N on O's site in monoclinic HfO2 [P21/c] (on the O site with 4 Hf neighbours at a mean 2.20 Å, net spin 1 μB at charge 0 and 0 μB at charge -1, in a metastable form at charge 0) was studied in DD-r2SCAN (remark: one charge is never the lowest (negative U); the host also self-traps holes; such barriers missed their lab check, and real ones can be far lower), where its classical capture barrier from the configuration-coordinate curves (hole capture at charge -1) equals 0.19 eV and its Marcus capture barrier (hole capture at charge -1) equals 0.10 eV.